Computed values

crystal, system, method, remark, proportion of the band due to the named motion [%]
α-cristobalite SiO2(101) with 4.9 NH2 per nm², "band of the wag of CH2 bonded to C and N (mixed with the umbrella of CH3 bonded to C; 3 modes per cell) at the reacting site after the step N-H* + Hf(NEtMe)4 → N-Hf(NEtMe)3* + HNEtMe, 1.6 nm² cell", r²SCAN+rVV10, one of several forms of this termination; the product may have lower forms, 63
β-Si3N4(0001) with 6.0 NH2/nm² and 6.0 NH/nm², "band of the bend of NH bonded to two Si (mixed with the antisymmetric Si-N stretch of NH bonded to two Si; one mode per cell) at the reacting site after the step N-H* + Hf(NEtMe)4 → N-Hf(NEtMe)3* + HNEtMe, in-plane cell area of 1.5 nm²", r²SCAN+rVV10, the product may have lower forms, 74
otherwise H-passivated Si(001)-(2×1) surface, "band of the rock of GeH3 bonded to Ge (mixed with the rock of GeH3 bonded to Si; 2 modes per cell) at the reacting site after the step Ge2H6(g) → GeH3* + GeH3* (at neighbouring atoms of two dimers in one row (bare Si and bare Ge)), in-plane cell area of 2.4 nm²", r²SCAN+rVV10, the product may have lower forms, 70
"hydroxylated monoclinic HfO2(-111), with 2.3 terminal OH and 2.3 bridging OH per nm²", "band of the torsion of OH bonded to Hf (mixed with the motion of the slab's own bonds; one mode per cell) at the reacting site before the step O-H* + WF6 → O-WF5* + HF, 1.3 nm² cell", r²SCAN+rVV10, "less sure, as it couples to atoms that were held", 63
2×1-reconstructed (100) face of germanium with one hydrogen atom chemisorbed on every dimer atom, "band of the skeletal bend at N bonded to two C and Hf (mixed with the skeletal bend at Hf bonded to Ge and three N; torsion of CH3 bonded to N; one mode per cell) at the reacting site after the step Ge-H* + Hf(NMe2)4 → Ge-Hf(NMe2)3* + HNMe2, in-plane cell area of 1.3 nm²", r²SCAN+rVV10, the product may have lower forms, 35
AlN(10-10) slab with a single H adsorbed on every top-layer N and a single NH2 on every top-layer Al, "band of the wag of NH2 bonded to Al and Mo (mixed with the twist of NH2 bonded to Al and Mo; one mode per cell) at the reacting site after the step N-H* + MoO2Cl2 → N-MoO2Cl* + HCl, in-plane cell area of 0.9 nm²", r²SCAN+rVV10, the product may have lower forms, 65